Simulation summary

Q: What does r2SCAN give for orthorhombic MgB₁₂C₂ (calculated at 300 K)?
A: The median MFP of heat-carrying phonons is 110 nm, the median vg of heat-carrying phonons is 7.9 km/s and the median τph (heat carriers) is 16 ps.